Calculations on WSiP3 in P-3m1 (temperature: 300) with Boltzmann equation in the hybrid HSE06+D3 yield a mean lattice thermal conductivity at 300 K by the Boltzmann equation in HSE06 of 61.63 W/(m K), a mean width of the phonons, as a share of their frequency, at 300 K by the Boltzmann equation in HSE06 of 0.20 % and a share of the lattice thermal conductivity that is tunnelling between modes at 300 K by the Boltzmann equation in HSE06 of 0.00 %.
Calculations on the BaMgBi2(1 0 2) surface in I4/mmm with r2SCAN+rVV10 yield a surface energy of 0.65 J/m2.
With r2SCAN, we obtain for Th3Sb4 in I-43d (temperature: 300) a lattice thermal conductivity in its best direction at 300 K by the Boltzmann equation in r2SCAN of 2.81 W/(m K), a mean lattice thermal conductivity with one isotope of each element at 300 K by the Boltzmann equation in r2SCAN of 2.82 W/(m K), a share of the heat-carrying phonons' scattering that is by four-phonon collisions at 300 K by the Boltzmann equation in r2SCAN of 5.0 %, a free path beyond which half of the heat is carried at 300 K by the Boltzmann equation in r2SCAN of 29.9 nm, a lattice thermal conductivity along a at 300 K by the Boltzmann equation in r2SCAN of 2.81 W/(m K) and a lattice thermal conductivity along b at 300 K by the Boltzmann equation in r2SCAN of 2.81 W/(m K). Measurements on Th3Sb4 (I-43d) find a thermal conductivity of 7.48 W/(m K).
Calculations on Ti5Re8Cu in P4/mmm with r2SCAN yield a net magnetic moment of 0.00 μB/atom.
With r2SCAN, we obtain for Y3IrO6 in R-3 a bulk modulus of 104 GPa.
With r2SCAN+rVV10, we obtain for ThVO4Br in Cmcm a net magnetic moment of 0.00 μB/atom.
Calculations on Gd3O3N in R3m with HSE06 yield a calculated band gap of 3.96 eV.
With r2SCAN, we obtain for YScSi2O4N2 in Pbca a bulk modulus of 155 GPa.
With HSE06, we obtain for Sb3O3(BO3) in P-1 a calculated least direct gap of 4.68 eV, a calculated band gap with spin-orbit coupling of 4.55 eV, a density of 3.74 g/cm³ and an energy above competing phases of 9 meV/atom.
Calculations on ZrPt3 in R-3m with r2SCAN+rVV10 yield a shear modulus of 107 GPa and a Young's modulus of 280 GPa.
With r2SCAN+U, we obtain for PbCu2O4 in I41/a a bulk modulus of 155 GPa.
Calculations on InGa12AlN14 in Pmm2 with r2SCAN yield a bulk modulus of 192 GPa.